Calculated properties

hybrid DFT (HSE06) run on BaRh2P2 (space group I4/mmm), at the r2SCAN equilibrium geometry finished: mean Fermi velocity = 6.20 ×10⁵ m/s
r²SCAN with spin–orbit coupling run on Pd5SnP (space group P4/mmm), at the r2SCAN equilibrium geometry finished: mean Fermi velocity = 6.05 ×10⁵ m/s